| crystal | system | functional | remark | result |
|---|---|---|---|---|
| interstitial Ga in amorphous W50Si20N30 | initial guess: largest voids, structure relaxed, mean across sites | RPBE on r²SCAN geometries | the same calculation in r2SCAN missed its lab check; a learned potential made the glass; the glass settled further at some sites; some hops don't start from their lowest state; single hops understate the barrier to diffusion | minimum migration energy for one hop 1.57 eV; solution energy at the saddle point of the lowest-barrier hop, relative to bulk Ga 2.38 eV |
| interstitial Ta in amorphous Pd80Si20 | initial guess: largest voids, structure relaxed, mean across sites | r²SCAN | this method missed its lab check; a learned potential made the glass; other atoms move most in some hops; single hops understate the barrier to diffusion | minimum migration energy for one hop 0.98 eV |
| interstitial Ta in amorphous Mo2C | initial guess: largest voids, structure relaxed, mean across sites | r²SCAN | this method missed its lab check; a learned potential made the glass; other atoms move most in some hops; some hops don't start from their lowest state; single hops understate the barrier to diffusion | minimum migration energy for one hop 2.19 eV; solution energy at the saddle point of the lowest-barrier hop, relative to bulk Ta 3.00 eV |
| interstitial Mg in amorphous W50Si20N30 | initial guess: largest voids, structure relaxed, mean across sites | r²SCAN | this method missed its lab check; a learned potential made the glass; the glass settled further at some sites; other atoms move most in some hops; some hops don't start from their lowest state; single hops understate the barrier to diffusion | minimum migration energy for one hop 1.98 eV; solution energy at the saddle point of the lowest-barrier hop, relative to bulk Mg 1.67 eV |
| an extra Y atom in amorphous Ta40W35Si25 | relaxed from the largest voids, mean over sites | PBEsol on r²SCAN geometries | the same calculation in r2SCAN missed its lab check; a learned potential made the glass; some hops end in hardly any well; single hops understate the barrier to diffusion | minimum migration energy for one hop 2.45 eV; solution energy at the saddle point of the lowest-barrier hop, relative to bulk Y 4.88 eV |
| interstitial Nb in amorphous Ru46W28N26 | initial guess: largest voids, structure relaxed, mean across sites | RPBE on r²SCAN geometries | the same calculation in r2SCAN missed its lab check; a learned potential made the glass; the glass settled further at some sites; single hops understate the barrier to diffusion | minimum migration energy for one hop 1.21 eV |
| an extra P atom in amorphous Ti38B25N37 | relaxed from the largest voids, mean over sites | r²SCAN | this method missed its lab check; a learned potential made the glass; some hops don't start from their lowest state; single hops understate the barrier to diffusion | minimum migration energy for one hop 1.42 eV; solution energy at the saddle point of the lowest-barrier hop, relative to bulk P 2.05 eV |
| interstitial B in amorphous Cu50Zr50 | initial guess: largest voids, structure relaxed, mean across sites | RPBE on r²SCAN geometries | the same calculation in r2SCAN missed its lab check; a learned potential made the glass; single hops understate the barrier to diffusion | minimum migration energy for one hop 0.79 eV |
| an extra W atom in amorphous Ni55W45 | relaxed from the largest voids, mean over sites | r²SCAN | this method missed its lab check; a learned potential made the glass; single hops understate the barrier to diffusion | minimum migration energy for one hop 2.02 eV |
| interstitial Li in amorphous Ti38B25N37 | initial guess: largest voids, structure relaxed, mean across sites | RPBE on r²SCAN geometries | the same calculation in r2SCAN missed its lab check; a learned potential made the glass; other atoms move most in some hops; single hops understate the barrier to diffusion | minimum migration energy for one hop 1.10 eV; solution energy at the saddle point of the lowest-barrier hop, relative to bulk Li 0.41 eV |
| an extra Ge atom in amorphous W2C | relaxed from the largest voids, mean over sites | PBEsol on r²SCAN geometries | the same calculation in r2SCAN missed its lab check; a learned potential made the glass; single hops understate the barrier to diffusion | minimum migration energy for one hop 2.37 eV |
| interstitial Zr in amorphous W2C | initial guess: largest voids, structure relaxed, mean across sites | RPBE on r²SCAN geometries | the same calculation in r2SCAN missed its lab check; a learned potential made the glass; a lower path may be missing; other atoms move most in some hops; single hops understate the barrier to diffusion | minimum migration energy for one hop 2.80 eV |
| an extra Na atom in amorphous Ti35Al15N50 | relaxed from the largest voids, mean over sites | PBEsol on r²SCAN geometries | the same calculation in r2SCAN missed its lab check; a learned potential made the glass; the glass settled further at some sites; single hops understate the barrier to diffusion | minimum migration energy for one hop 1.87 eV; solution energy at the saddle point of the lowest-barrier hop, relative to bulk Na 2.24 eV |
| interstitial Ti in amorphous Ni60Nb40 | initial guess: largest voids, structure relaxed, mean across sites | RPBE on r²SCAN geometries | the same calculation in r2SCAN missed its lab check; a learned potential made the glass; single hops understate the barrier to diffusion | minimum migration energy for one hop 1.19 eV |
| interstitial In in amorphous Ru46W28N26 | initial guess: largest voids, structure relaxed, mean across sites | PBEsol on r²SCAN geometries | the same calculation in r2SCAN missed its lab check; a learned potential made the glass; other atoms move most in some hops; single hops understate the barrier to diffusion | minimum migration energy for one hop 2.33 eV |
| an extra Re atom in amorphous TiB2 | relaxed from the largest voids, mean over sites | RPBE on r²SCAN geometries | the same calculation in r2SCAN missed its lab check; a learned potential made the glass; the glass settled further at some sites; single hops understate the barrier to diffusion | minimum migration energy for one hop 2.17 eV; solution energy at the saddle point of the lowest-barrier hop, relative to bulk Re 1.84 eV |